Computed values

At the PBEsol+D3(BJ) level, SrSnO3 (space group Imma) (+3.6% uniaxial strain along [010], other dimensions held) (remark: doubtful) shows a directional harmonic mean hole mass ⟨1/m$_{h}$*⟩⁻¹ of 1.786 m₀.
At the PBEsol level, monoclinic lanthanum iron germanide La$_{3}$Fe$_{2}$Ge$_{4}$ (space group C2/m) ([100]–[010] shear strain: +3.6%) shows a nearest-neighbor distance averaged over all atoms of 2.578 Å, a shortest Ge nearest-neighbour distance of 2.330 Å and a first-shell Ge bond distance (max.) of 2.371 Å.
According to r²SCAN, CdZnTe2 (space group P3m1) has a ΔE$_{f}$ of -0.54 eV/atom.
At the PBEsol level, tetragonal cobalt vanadium silicide CoV$_{2}$Si$_{2}$ (space group P4/mbm) shows a ΔE$_{f}$ of -0.52 eV/atom.
According to r²SCAN, orthorhombic Cd$_{5}$HgSTe$_{5}$ (space group Pmm2) has an E$_{onset}$ (α = 10 μm⁻¹) of 2.119 eV, a R(589 nm) of 28.27 %, a refractive index n (λ = 589 nm) of 3.199, an extinction coefficient at 589 nm of 0.454, a refractive index n (λ = 193 nm) of 1.752 and an extinction coefficient at 193 nm of 2.209.
According to DSH, monoclinic AsS (arsenic monosulfide) (space group C2/c) (under an applied pressure of 3 GPa) has a calculated minimum vertical band gap of 2.218 eV.
According to PBEsol, Al4P3As (space group R3m) (on the lattice of Ga4P3As) has a m$_{e}$* of 0.31 m₀.
According to PBEsol, tetragonal IrCo$_{8}$ intermetallic (space group I4/mmm) has a volume of 10.9 Å³ per atom.
According to PBEsol, orthorhombic Ti$_{4}$Ru$_{2}$Fe$_{4}$Ir$_{2}$Zn$_{3}$Ga (space group Fmm2) (under an applied pressure of 6 GPa) has a net magnetic moment μ of 0.25 μB/atom.
According to LDA, cubic Au (gold) (space group Fm$\bar{3}$m) (+1.2% uniaxial deformation along [110]) (remark: doubtful: the k-mesh, or the interpolation on it, may be too coarse) has an E$_{strain}$ of -0.213 meV/atom and a stress along the uniaxial loading direction (positive for tension) of 0.142 GPa.
According to PBEsol, Nb3Cr3C2N4 (space group P3m1) has a net magnetic moment μ of 0.43 μB/atom.
At the HISS level, tetragonal erbium palladium arsenide ErPdAs$_{2}$ (space group P4/nmm) (constrained to the UPdAs$_{2}$ lattice) shows a DOS near E$_{F}$ (about ±0.2 eV) of 0.810 states/eV per atom, a spin polarization near the Fermi level of -41.81 % and a largest single-site spin moment (m$_{max}$) of 2.486 μ_B.
According to r²SCAN, rhombohedral cesium cadmium arsenide Cs$_{4}$CdAs$_{2}$ (space group R$\bar{3}$m) has a m$_{e}$* of 0.29 m₀.
According to MS1, BaSrBi2O6 (space group Cm) (remark: doubtful: the gap is so narrow that the bands may be crossed or inverted) has a calculated minimum vertical band gap of 0.935 eV.
According to PBEsol, monoclinic NbAl$_{6}$ intermetallic (space group C2/m) has a DOS near E$_{F}$ (about ±0.2 eV) of 0.487 states/eV per atom, a polycrystalline shear modulus in the Voigt-Reuss-Hill approximation of 39.26 GPa, a modulus of elasticity (Hill average) of 104.0 GPa, a polycrystalline Poisson's ratio ν (Hill average) of 0.325, a v$_{L}$ (polycrystal) of 6.398 km/s and a transverse acoustic velocity v$_{T}$ in polycrystalline form of 3.261 km/s.
At the HSE06 level, monoclinic Cd$_{2}$SSe (space group C2/m) shows a volume of 21.6 Å³ per atom.
According to HSE06, SiC2N4 (space group Pn-3m) has a unit cell dimension a of 6.636 Å, a density of 1.229 g/cm³ and a nearest-neighbor distance averaged over all atoms of 1.267 Å.
At the SevenNet-0 (machine-learned potential) level, Ti2Co5NiAl4 (space group I4/mmm) (+1.5% uniaxial strain along [001]) shows a volume of 12.4 Å³ per atom.
At the HSE06 level, HfTi2VO8 (space group C222) (+1.6% biaxial strain in the (100) plane, other dimensions held) shows a net magnetic moment μ of 0.08 μB/atom.
At the WC level, Tl2LiAgBr2Cl2 (space group Pmm2) shows a calculated energy gap of 1.67 eV.
According to TASK, triclinic C$_{9}$H$_{8}$ClNO$_{3}$ (space group P$\bar{1}$) (under an applied pressure of 6 GPa) (remark: doubtful) has a directional harmonic mean hole mass ⟨1/m$_{h}$*⟩⁻¹ of 3.420 m₀.
According to SevenNet-l3i5 (machine-learned potential), hexagonal LaAuGa intermetallic (space group P6$_{3}$/mmc) (remark: without LO-TO splitting) has a highest optical phonon frequency at Γ of 150 cm⁻¹.
At the PET-OMAD-S (machine-learned potential) level, tetragonal Ta$_{3}$Al$_{4}$ intermetallic (space group I4/mmm) shows a volume of 16.5 Å³ per atom.
According to PBEsol+D3, trigonal cadmium zinc oxide CdZnO$_{2}$ (space group P3m1) (-1% uniaxial deformation along [1$\bar{1}$00]) has an E$_{strain}$ of 0.341 meV/atom and a stress along the uniaxial loading direction (positive for tension) of -0.739 GPa.